DFT results

* Na2MgSnSe4 in I-4, (100) surface, 6.9 Å film: HSE06 hybrid DFT (remark: doubtful: it includes the strain energy of another functional's geometry) E_surf 0.3 J/m²